Calculated properties

rock-salt SnSe (Fm-3m), Nb substituting for Sn, 1 in 16 by HSE12s (remark: doubtful: the moment doesn't fit the electron count, so bands are partly filled on this k-mesh) → computed gap between filled and empty levels 0.000 eV, net spin moment of the cell 3.25 μB, largest spin moment on one atom 2.221 μB
IrB (Cmcm) by MACE-MPA-0 (machine-learned potential) → volume 11.3 Å³/atom
AgScY₂ (#123), Ta atom occupying a Sc lattice site (Ta_Sc), 1 in every 8 substituted by r2SCAN → density of states within about 0.4 eV of the Fermi level 1.255 states/eV per atom
(101̄0) Cu₄Sc₃Si₂ surface (#189), film thickness 21.9 Å by PBEsol → surface energy 1.98 J/m2
(001) NiTiSc surface (#62), film thickness 11.0 Å by r2SCAN → surface energy 1.91 J/m2
GaBPSb (#156), neutral Sb antisite on the B site (Sb_B), cell size N_atoms = 36 by LDA → computed gap between filled and empty levels 0.000 eV
Zr₅Te₆ (#164) by HSE06 (remark: doubtful: it includes the strain energy of another functional's geometry) → energy of formation -1.05 eV/atom
Al₄Pt₁₁Sn (#123), pair in the middle configuration by SOGGA → density of states within about 0.4 eV of the Fermi level 0.251 states/eV per atom
La2Sn2O7 (Fd-3m), Hf substituting for Sn, 1 in 8 by HSE06 → computed widest gap near the Fermi level 4.575 eV, computed gap between filled and empty levels 4.575 eV; vs experiment: undoped La2Sn2O7 (pyrochlore, Fd-3m): band gap 4.3 eV
Mg9In4 (I4/m), neutral Mg-on-In antisite, 39-atom cell, Mg-rich by LDA (remark: doubtful: it includes the strain energy of another functional's geometry) → defect formation energy 0.01 eV
LuLaSr₂F₁₀ (#5) by r2SCAN → mean distance from Lu to its 8 nearest neighbours 2.249 Å, mean distance from La to its 8 nearest neighbours 2.389 Å
(112̄0) W₂NbZrN₄ surface (#187), film thickness 4.4 Å by HSE06 → density of states within about 0.2 eV of the Fermi level 0.323 states/eV per atom
Bi₃Pd₄ (#139), neutral C interstitial defect (Cᵢ), supercell size: 35 atoms, chemical potential limit: Pd-rich by HSE06 (remark: doubtful: it includes the strain energy of another functional's geometry) → defect formation energy 4.46 eV
(010) Cu₃O₂F₂ surface (#14), film thickness 12.0 Å by r2SCAN (remark: doubtful: two programs disagree under PBEsol) → net moment 0.43 μB/atom
(100) Pb₂U surface (#65), film thickness 6.7 Å by HSE06 (remark: doubtful: it includes the strain energy of another functional's geometry) → surface energy 1.16 J/m2
Sn₅In₇ (#25), Al atom occupying a Sn lattice site (Al_Sn) (next to 6 In and 6 Sn), 20% Al substitution by r2SCAN → lattice constant a 3.377 Å, lattice constant b 10.78 Å, lattice constant c 8.524 Å, mean distance from the doped site to its 12 nearest neighbours 3.225 Å, change in volume per atom -3.531 %